monolayer of MoS2, with one top S in 16 missing, recoil ejection of S from the surface, 6.603 eV S recoil perpendicular to and away from the surface, outermost site, 3 S–Mo surface bonds, cell area 1.40 nm², 0 K, one run by r2SCAN molecular dynamics → greatest force pulling the S back 4.36 eV/Å, rise of the S at the greatest force 0.70 Å, angle of its flight from the normal (as the S comes clear) 2 degrees, kinetic energy of its lateral motion (as the S comes clear) 0.00 eV, kinetic energy of the slab (as the S comes clear) 0.17 eV, largest displacement in the slab (as the S comes clear) 0.16 Å